Calculated properties

Task: estimate the Boltzmann equation in r²SCAN+D4 result for trigonal Nb₃SeBr₇ [P3m1].
Answer: isotropic average of the lattice thermal conductivity tensor at 300 K (Boltzmann transport, r2SCAN meta-GGA) 3.87 W m-1 K-1, r2SCAN BTE phonon thermal conductivity κ_ph in the direction of poorest heat conduction at 300 K 0.82 W m-1 K-1 and fraction of the phonon thermal conductivity carried by interband tunneling at 300 K (r2SCAN BTE) 2 %

Task: estimate the Boltzmann equation in r²SCAN result for cubic LaAcAl₂O₆ [Fm3̄m] (temperature: 300, grain: 20).
Answer: isotropic average of the lattice thermal conductivity tensor at 300 K (Boltzmann transport, r2SCAN meta-GGA) 9.37 W m-1 K-1, r2SCAN BTE phonon thermal conductivity κ_ph in the direction of poorest heat conduction at 300 K 9.37 W m-1 K-1, max-to-min anisotropy ratio of the phonon thermal conductivity at 300 K from r²SCAN BTE calculations 1.00, ⟨Γ/ω⟩ (phonon BTE, r2SCAN, 300 K) 2.1 %, fraction of the phonon thermal conductivity carried by interband tunneling at 300 K (r2SCAN BTE) 7 % and lattice thermal conductivity κ_L at 300 K with 20 nm grains (r2SCAN) 6.4 W m-1 K-1

Q: What does Boltzmann equation in r²SCAN give for half-Heusler LiMgSb (temperature: 300, grain: 50)?
A: The isotropic average of the lattice thermal conductivity tensor at 300 K (Boltzmann transport, r2SCAN meta-GGA) is 10.81 W m-1 K-1 and the lattice thermal conductivity κ_L at 300 K with 50 nm grains (r2SCAN) is 3.8 W m-1 K-1.

Q: What does Boltzmann equation in r²SCAN give for orthorhombic RbY₂CuS₄ [Cmcm]?
A: The isotropic average of the lattice thermal conductivity tensor at 300 K (Boltzmann transport, r2SCAN meta-GGA) is 3.19 W m-1 K-1.

Q: What does Boltzmann equation in r²SCAN+rVV10 give for orthorhombic CsPdTlAs₂ [Cmcm] (temperature: 300)?
A: The isotropic average of the lattice thermal conductivity tensor at 300 K (Boltzmann transport, r2SCAN meta-GGA) is 0.50 W m-1 K-1, the r2SCAN BTE phonon thermal conductivity κ_ph in the direction of poorest heat conduction at 300 K is 0.45 W m-1 K-1 and the max-to-min anisotropy ratio of the phonon thermal conductivity at 300 K from r²SCAN BTE calculations is 1.36.

Q: What does Boltzmann equation in r²SCAN+rVV10 give for Ra3SiO [Pnma] (temperature: 300)?
A: The isotropic average of the lattice thermal conductivity tensor at 300 K (Boltzmann transport, r2SCAN meta-GGA) is 1.11 W m-1 K-1, the r2SCAN BTE phonon thermal conductivity κ_ph in the direction of poorest heat conduction at 300 K is 1.03 W m-1 K-1 and the max-to-min anisotropy ratio of the phonon thermal conductivity at 300 K from r²SCAN BTE calculations is 1.13.

Q: What does Boltzmann equation in r²SCAN give for orthorhombic SrUO₄ [Cmmm] (temperature: 300)?
A: The isotropic average of the lattice thermal conductivity tensor at 300 K (Boltzmann transport, r2SCAN meta-GGA) is 7.17 W m-1 K-1 and the fraction of the phonon thermal conductivity carried by interband tunneling at 300 K (r2SCAN BTE) is 3 %.

Task: estimate the Boltzmann equation in r²SCAN+rVV10 result for hexagonal ErOCl [P6₃mc] (temperature: 300).
Answer: isotropic average of the lattice thermal conductivity tensor at 300 K (Boltzmann transport, r2SCAN meta-GGA) 13.42 W m-1 K-1, r2SCAN BTE phonon thermal conductivity κ_ph in the direction of poorest heat conduction at 300 K 1.70 W m-1 K-1, r2SCAN+rVV10 anisotropy ratio (max/min) of the lattice thermal conductivity at 300 K 11.4, mean relative phonon linewidth at 300 K (dispersion-corrected r2SCAN) 1.0 % and fraction of the phonon thermal conductivity carried by interband tunneling at 300 K (r2SCAN BTE) 1 %